Simulation summary

* (101) surface of α-cristobalite SiO₂ with 4.9 Q³ silanols/nm², band of the O-C stretch of CH3 bonded to O (mixed with the bend of CH bonded to two C and Hf; 2 modes per cell) at the reacting site after the step O-H* + Hf(MeCp)2Me(OMe) → O-Hf(MeCp)2(OMe)* + CH4, cell area 1.6 nm²: PBEsol (remark: not checked against measurements; another conformer than in r2SCAN+rVV10; the product may have lower forms; rough, from few k-points) IR band intensity per simulation cell (sum over both field directions parallel to the surface) 140 km/mol